titanium tantalum nitride (Ti<sub>3</sub>TaN) (Pm-3m, no. 221), (111)-oriented surface, terminated by a half layer of N over Ti<sub>3</sub>Ta
functional: r²SCAN
scalar surface stress ½ Tr f (positive if tensile): -1.2 N/m